Simulation summary

Ti4W3IrSi8 (space group Pm) (at 4 GPa) was studied in LDA, where its DOS near E$_F$ (about ±0.4 eV) equals 0.613 states/eV per atom.